Compound	Space group	Theory	Result
YTeSe	Immm, orthorhombic	r2SCAN+rVV10	number of electrons in occupied 4d states per Y atom 1.9; number of electrons in occupied 5s states per Te atom 1.8; band center ε_5s − EF of occupied Te states -11.02 eV; number of electrons in occupied 5p states per Te atom 4.3; band center ε_5p − EF of occupied Te states -2.55 eV; number of electrons in occupied 4p states per Se atom 4.7
AcTh2GeN5	I4/mcm	r2SCAN	number of electrons in occupied 2p states per N atom 4.0; DOS-weighted average of E − E_VBM over occupied N 2p states -2.15 eV
Rb3PuV2O8	P-3m1	r2SCAN+U	number of electrons in occupied 4p states per Rb atom 5.9; DOS-weighted average of E − E_VBM over occupied Rb 4p states -11.07 eV; number of electrons in occupied 6d states per Pu atom 1.2; DOS-weighted average of E − E_VBM over occupied Pu 6d states -4.76 eV; number of electrons in occupied 5f states per Pu atom 5.2; DOS-weighted average of E − E_VBM over occupied Pu 5f states -0.48 eV
TlNaP2O7	P-1, triclinic	r2SCAN	number of electrons in occupied 2p states per O atom 5.0; DOS-weighted average of E − E_VBM over occupied O 2p states -2.72 eV
Ba2Mn(AsO4)2	P-1	r2SCAN+U	number of electrons in occupied 4p states per As atom 1.2; DOS-weighted average of E − E_VBM over occupied As 4p states -5.72 eV; number of electrons in occupied 2p states per O atom 5.1; DOS-weighted average of E − E_VBM over occupied O 2p states -3.44 eV
AuCa2Ge2Si	Fmmm, orthorhombic	r2SCAN	number of electrons in occupied 3p states per Si atom 3.4; band center ε_3p − EF of occupied Si states -3.41 eV
Li7N2Cl	R-3m, rhombohedral	r2SCAN	number of electrons in occupied 2p states per N atom 4.9; DOS-weighted average of E − E_VBM over occupied N 2p states -1.09 eV; number of electrons in occupied 3p states per Cl atom 5.7; DOS-weighted average of E − E_VBM over occupied Cl 3p states -5.50 eV
Ga4CrV4	I4/mmm, tetragonal	r2SCAN	number of electrons in occupied 3d states per V atom 4.0; band center ε_3d − EF of occupied V states -1.70 eV; number of electrons in occupied 3d states per Cr atom 5.1; band center ε_3d − EF of occupied Cr states -1.94 eV; number of electrons in occupied 4s states per Ga atom 1.1; band center ε_4s − EF of occupied Ga states -7.10 eV
C3H11AlOSi	C2/c, monoclinic	r2SCAN+rVV10	number of electrons in occupied 2p states per C atom 3.7; DOS-weighted average of E − E_VBM over occupied C 2p states -3.07 eV; number of electrons in occupied 2p states per O atom 5.2; DOS-weighted average of E − E_VBM over occupied O 2p states -3.81 eV
PdLaKO3	C2/m, monoclinic	r2SCAN	number of electrons in occupied 4d states per Pd atom 8.5; DOS-weighted average of E − E_VBM over occupied Pd 4d states -2.52 eV; number of electrons in occupied 2p states per O atom 4.9; DOS-weighted average of E − E_VBM over occupied O 2p states -2.81 eV
IrAlSrO6	P312, trigonal	r2SCAN	number of electrons in occupied 3p states per Al atom 0.6; band center ε_3p − EF of occupied Al states -4.59 eV; number of electrons in occupied 5d states per Ir atom 5.9; band center ε_5d − EF of occupied Ir states -5.71 eV; number of electrons in occupied 2p states per O atom 4.9; band center ε_2p − EF of occupied O states -3.12 eV
yttrium pyrogermanate	P-1, triclinic	r2SCAN	number of electrons in occupied 4d states per Y atom 1.1; DOS-weighted average of E − E_VBM over occupied Y 4d states -2.75 eV; number of electrons in occupied 4s states per Ge atom 0.5; DOS-weighted average of E − E_VBM over occupied Ge 4s states -6.84 eV; number of electrons in occupied 4p states per Ge atom 1.0; DOS-weighted average of E − E_VBM over occupied Ge 4p states -3.94 eV